Calculated properties

Mn₅Te₆ (space group R3̄); r2SCAN meta-GGA (remark: doubtful: it relaxed to a cell whose proportions differ from the given one's by over 8%); E_f -0.50 eV per atom
InGa₆P₇ (space group R3); r2SCAN meta-GGA; E_f -0.50 eV per atom
SrCa2Zn2Si2 (space group R-3m); HSE06 hybrid DFT (remark: doubtful: it includes the strain energy of another functional's geometry); E_f -0.38 eV per atom
CoNi₅ (space group Cmmm); SevenNet-0 (machine-learned potential); E_f 0.03 eV per atom
Sr₂TaNbN₂O₄ (space group I4); DFT-LDA (remark: doubtful: it includes the strain energy of another functional's geometry); E_f -2.69 eV per atom
Sr₂MgSb₂ (space group Cmc2₁); r2SCAN meta-GGA; E_f -1.13 eV per atom
tetragonal sodium borohydride (space group P4₂/nmc); PET-OMat-S+D3(BJ) (machine-learned potential); E_f -0.38 eV per atom [lab value: NaBH4 (Fm-3m): formation enthalpy -191.84 kJ/mol (single crystal, 298.15 K, solution calorimetry)]
Mg₂Cu₂HfSiO₈ (space group C2/m); SOGGA (remark: doubtful: it includes the strain energy of another functional's geometry); E_f -2.14 eV per atom